With PBEsol, we obtain for NaSrCuF6 in P312 a maximum local spin moment of 1.133 Bohr magnetons. With PBEsol+SOC, we obtain for PrBa2SbO6 in R-3, no. 148 a maximum local spin moment of 1.759 Bohr magnetons and a magnitude of the largest atomic orbital magnetic moment of 1.455 Bohr magnetons. Calculations on the (010) facet of CrLaS3 in Pnma, no. 62 (7.5 Å thick film) with AM05 yield a maximum local spin moment of 2.981 Bohr magnetons. Calculations on Rb2CaNiF6 in Fm-3m with BEEF-vdW yield a maximum local spin moment of 1.703 Bohr magnetons.